Calculated properties

hexagonal Pd<sub>3</sub>Ga (P6<sub>3</sub>/mmc, No. 194), (30-31) surface by r2SCAN meta-GGA => E<sub>surf</sub> 1.4 J/m²
cubic ScHf<sub>3</sub>N<sub>4</sub> (Pm-3m, No. 221), (100) surface by r2SCAN meta-GGA => E<sub>surf</sub> 1.6 J/m²